Simulation summary

| Formula | Symmetry | Case | Theory | Remark | Energy relative to the R3m order with 50% unlike pairs [meV/atom] |
|---|---|---|---|---|---|
| SrCa3Pt2Pd | R-3m | R-3m order with 25% unlike pairs | HSE | doubtful: it includes the strain energy of another functional's geometry | 13.78 |
| SrCa3MgIn3 | No. 166 | ordered, space group R-3m, 25% unlike pairs | HSE | doubtful: it includes the strain energy of another functional's geometry | 1.163 |